{"compound": "FeCo2S4", "space_group": "I41/amd", "method": "r2SCAN+rVV10", "DOS near EF (about ±0.4 eV) [states/eV per atom]": 0.721}
{"compound": "FeGa3Sc4", "space_group": "P4/mmm, No. 123", "method": "MS1", "DOS near EF (about ±0.4 eV) [states/eV per atom]": 0.373}
{"compound": "skutterudite Ru4Sb12Sr", "system": "Bi_Sb, 1-in-24 replacement", "method": "PBEsol", "DOS near EF (about ±0.4 eV) [states/eV per atom]": 0.633}
{"compound": "B2Fe2Ni", "space_group": "P4/mbm, No. 127", "system": "Co_Fe, 1-in-16 replacement", "method": "r²SCAN", "DOS near EF (about ±0.4 eV) [states/eV per atom]": 0.524, "degree of spin polarisation around EF [%]": -31.91, "total spin moment per cell [μ_B]": 36.51, "maximum atom-resolved spin moment [μ_B]": 2.249}
{"compound": "ordered Hf0.5Ti2.5VN2", "space_group": "Pm, No. 6", "system": "Mo_V (site 1 of 2), 25% Mo-doped", "method": "HISS+SOC", "DOS near EF (about ±0.4 eV) [states/eV per atom]": 0.320}
{"compound": "Hf5Si3", "space_group": "P-31m, No. 162", "system": "Sr_Hf (15-fold site), 1-in-30 replacement", "method": "r2SCAN+SOC", "DOS near EF (about ±0.4 eV) [states/eV per atom]": 0.476}
{"compound": "HfTi3N", "space_group": "Pmn21", "system": "neutral N vacancy, 30-atom cell", "method": "HSE06", "DOS near EF (about ±0.4 eV) [states/eV per atom]": 0.486}
{"compound": "Zr4AuIn3", "space_group": "P4/mmm", "system": "Na substituting for Zr (next to 8 In and 4 Zr), 1 in 16", "method": "HSE06", "DOS near EF (about ±0.4 eV) [states/eV per atom]": 0.500}